First-principles data

compound	symmetry	case	method	valence band maximum below the vacuum level [eV]
GeHgS	P3m1, no. 156	(11-20)-oriented surface, thickness t = 5.3 Å	LDA	5.58
Al2In3N3P2	Cm, no. 8	(010)-oriented surface, thickness t = 3.6 Å	PBEsol	5.57